Computed values

We ran r²SCAN on calcium uranate (#166) and found that its density is 7.44 g/cm³, its energy above competing phases is -122 meV/atom and its cohesive energy is 6.63 eV/atom. In experiments on it, the density is 7.45 g/cm³.
We ran r2SCAN+rVV10 on Re8OsSiAs20(100) (#12) and found that its surface energy is 1.01 J/m².